DFT results

Formula & Case & Method & Remark & Result \\
\hline
one Ta atom on free-standing monolayer h-BN with a single B vacancy, at 6% biaxial tension & - & r²SCAN+rVV10 & this method missed its lab check & binding energy (at its deepest site, against the free atom, positive if bound) 12.65 eV; energy relative to the free atom (at the transition state for passing through) -12.62 eV; energy relative to bulk Ta (at its deepest site) -4.35 eV; energy relative to bulk Ta (at the transition state for passing through) -4.32 eV \\
gaseous AlMe2(SH) & name: dimethyl(sulfanyl)aluminium & binary-encounter-Bethe (BEB) theory on Hartree-Fock orbitals with an ωB97M-V threshold & not checked against measurements & electron-impact ionization rate coefficient (Maxwellian electrons, kT = 2 eV) 3.6e-16 m³/s; electron-impact ionization rate coefficient (Maxwellian electrons, kT = 3 eV) 2.9e-15 m³/s; electron-impact ionization rate coefficient (Maxwellian electrons, kT = 5 eV) 1.9e-14 m³/s; electron-impact ionization rate coefficient (Maxwellian electrons, kT = 10 eV) 9.6e-14 m³/s \\